* rhombohedral CuAlO₂(01-12) with an orthorhombic Ag₃Sn(001) overlayer: r2SCAN+rVV10 (remark: this method failed a lab check: work of separation) work of interfacial separation 0.771 J/m²
* Immm RbO(001) on C2/m MnPS3(001): r2SCAN+rVV10 work of interfacial separation 0.360 J/m², shortest interatomic distance across the interface 3.46 Å, interface dipole (ID) -2.90 eV
* rhombohedral MoS₂(0001) with a hexagonal WS₂(0001) overlayer: r2SCAN+rVV10 work of interfacial separation 0.363 J/m², shortest interatomic distance across the interface 3.54 Å, interface dipole (ID) -0.0322 eV
* Co(0001) on TiN(001) (rock salt structure): r2SCAN+rVV10 work of separation (WoS) 2.66 J/m², work of adhesion (capped at twice the metal surface energy) 2.66 J/m², equilibrium wetting angle θeq 87.6 degrees, film–substrate separation 2.11 Å
* palmierite-type Ba₃V₂O₈(01-15) with a cubic NaCl(100) overlayer, lattice match 3: r2SCAN+rVV10 work of interfacial separation 0.456 J/m², shortest interatomic distance across the interface 2.29 Å, interface dipole (ID) -0.0629 eV
* cubic MgS(100) with an α-Co₂Si(100) overlayer, lattice match 2: r2SCAN+rVV10 (remark: this method failed a lab check: work of separation) work of interfacial separation 1.99 J/m²
* cubic CaO(100) with a rutile-type RuO₂(100) overlayer: r2SCAN+rVV10 (remark: this method failed a lab check: work of separation) work of interfacial separation 0.555 J/m²
* cubic NaF(100) with a cubic ZrN(100) overlayer: r2SCAN+rVV10 (remark: this method failed a lab check: work of separation) work of interfacial separation 1.37 J/m²
* La(111) on a Nb₂C(0001) substrate: r2SCAN+rVV10 work of separation (WoS) 2.87 J/m², work of adhesion (capped at twice the metal surface energy) 1.70 J/m², equilibrium wetting angle θeq 0 degrees, film–substrate separation 2.76 Å
* orthorhombic CaBr₂(010) with a cubic NaF(100) overlayer: r2SCAN+rVV10 work of interfacial separation 0.233 J/m², shortest interatomic distance across the interface 2.27 Å, interface dipole (ID) -2.76 eV
* Pm-3m BaZrO3(100) on Ibam Na3AgO2(110): r2SCAN+rVV10 work of interfacial separation 1.91 J/m², shortest interatomic distance across the interface 1.98 Å, interface dipole (ID) 1.86 eV
* trigonal Ag₂BaS₂(0001) with a cubic SrSe(100) overlayer: r2SCAN+rVV10 work of interfacial separation 0.698 J/m², shortest interatomic distance across the interface 2.70 Å, interface dipole (ID) -0.740 eV
* trigonal AgScSe₂(10-12) with an orthorhombic TlAgTe(100) overlayer: r2SCAN+rVV10 work of interfacial separation 0.683 J/m², shortest interatomic distance across the interface 2.73 Å, interface dipole (ID) -0.778 eV
* tetragonal RbAgO(100) with a trigonal SnSe₂(0001) overlayer: r2SCAN+rVV10 work of interfacial separation 0.206 J/m², shortest interatomic distance across the interface 3.40 Å, interface dipole (ID) 2.21 eV
* cubic FeCo(110) with a cubic Ir(110) overlayer: r2SCAN+rVV10 work of interfacial separation 5.49 J/m², shortest interatomic distance across the interface 2.47 Å, Φ(Ir) − Φ(FeCo) -0.140 eV
* low-BaSi₂O₅(100) with a tetragonal MgF₂(100) overlayer: r2SCAN+rVV10 work of interfacial separation 0.319 J/m², shortest interatomic distance across the interface 2.56 Å, interface dipole (ID) 1.04 eV
* Re(0001) on TaC(110) (rock salt structure): r2SCAN+rVV10 work of separation (WoS) 5.80 J/m², work of adhesion (capped at twice the metal surface energy) 5.80 J/m², equilibrium wetting angle θeq 36.0 degrees, film–substrate separation 2.07 Å
* monoclinic MgWO₄(010) with a tetragonal ZnF₂(100) overlayer: r2SCAN+rVV10 work of interfacial separation 1.02 J/m², shortest interatomic distance across the interface 1.91 Å, interface dipole (ID) 1.28 eV
* ferroelectric orthorhombic HfO₂(100) with a fcc Cu(100) overlayer: r2SCAN+rVV10 (remark: this method failed a lab check: work of separation) work of interfacial separation 1.14 J/m²
* Ni(001) on a TiO2-terminated SrTiO₃(001) substrate: r2SCAN+rVV10 (remark: this method failed a lab check: a work of adhesion's change between two substrates) work of separation (WoS) 1.89 J/m², work of adhesion (capped at twice the metal surface energy) 1.89 J/m², equilibrium wetting angle θeq 111 degrees
* half-Heusler ZrCoBi(100) with a face-centered cubic Pt(100) overlayer: r2SCAN+rVV10 (remark: this method failed a lab check: work of separation) work of interfacial separation 4.12 J/m²
* mullite-type Bi₂Al₄O₉(100) with a cubic ZnAl₂O₄(110) overlayer: r2SCAN+rVV10 work of interfacial separation 1.48 J/m², shortest interatomic distance across the interface 1.85 Å, interface dipole (ID) 1.98 eV
* orthorhombic RbO(011) with a cubic K₂O(110) overlayer: r2SCAN+rVV10 work of interfacial separation 0.534 J/m², shortest interatomic distance across the interface 2.70 Å, interface dipole (ID) 0.670 eV
* cubic SrSe(100) with a cubic LiBr(100) overlayer: r2SCAN+rVV10 work of interfacial separation 0.303 J/m², shortest interatomic distance across the interface 2.57 Å, interface dipole (ID) 0.207 eV